r²SCAN predicts that a vacancy of C next to a vacancy of C in 4H-SiC (P63mc) (in its lowest form at each charge) (remark: not checked against measurements) has a (2+/1+) defect level above the top of the valence band of 0.93 eV, a rate of change with pressure of ET − EV for the (+2/+1) level of -6 meV/GPa and a pressure coefficient of the depth of the (+2/+1) charge transition level below the conduction band edge of 8 meV/GPa. DD-r2SCAN predicts that a chlorine-on-oxygen substitution (ClO) in cubic Y2O3 (minimum-energy configuration at every charge state) (remark: not checked against measurements) has a (0/1-) defect level above the top of the valence band of 5.92 eV, a rate of change with pressure of ET − EV for the (0/-1) level of 17 meV/GPa and a pressure coefficient of the depth of the (0/-1) charge transition level below the conduction band edge of 12 meV/GPa. HSE gives an antimony-on-beryllium substitution (SbBe) in wurtzite BeO (#186) (remark: a charge may not be stable; the host's gap may be too narrow) a (3+/2+) defect level above the top of the valence band of 2.84 eV, a (3+/2+) defect level below the bottom of the conduction band of 6.73 eV, a (2+/1+) defect level above the top of the valence band of 3.05 eV, a (2+/1+) defect level below the bottom of the conduction band of 6.52 eV, a (1-/2-) defect level above the top of the valence band of 7.47 eV and a (1-/2-) defect level below the bottom of the conduction band of 2.09 eV. DD-r2SCAN gives cobalt at a substitutional site (CoSi) in Si (minimum-energy configuration at every charge state) a (0/1-) defect level above the top of the valence band of 0.59 eV, a rate of change with pressure of ET − EV for the (0/-1) level of 6 meV/GPa and a pressure coefficient of the depth of the (0/-1) charge transition level below the conduction band edge of -23 meV/GPa. Measurements on Si (Fd-3m) find a defect level above the valence band of 0.39 eV (for Co, acceptor).